Simulation summary

DFT-PBEsol run on tetragonal TaN (I41md) finished: single-crystal elastic constant C33 = 707.7 GPa, single-crystal elastic constant C44 = 249.8 GPa, ν (Hill average) = 0.202, longitudinal wave speed cL in a polycrystal = 6.901 km s⁻¹, shear sound speed (polycrystalline) = 4.218 km s⁻¹, ΘD (elastic) = 630.1 K
DFT (r2SCAN) run on CaPbSn2O6 (P4/mmm) finished: single-crystal elastic constant C33 = 320.0 GPa, single-crystal elastic constant C44 = 81.53 GPa, ν (Hill average) = 0.269, longitudinal wave speed cL in a polycrystal = 6.371 km s⁻¹, shear sound speed (polycrystalline) = 3.579 km s⁻¹, ΘD (elastic) = 501.2 K
WC run on tetragonal Zn3S2Te (I-4m2) finished: single-crystal elastic constant C33 = 83.92 GPa, single-crystal elastic constant C44 = 32.70 GPa, ν (Hill average) = 0.330, longitudinal wave speed cL in a polycrystal = 4.541 km s⁻¹, shear sound speed (polycrystalline) = 2.288 km s⁻¹, ΘD (elastic) = 270.9 K
DFT-PBE run on tetragonal ordered Cs0.5Na0.5Au (P4/mmm) finished: single-crystal elastic constant C33 = 46.11 GPa, single-crystal elastic constant C44 = 7.77 GPa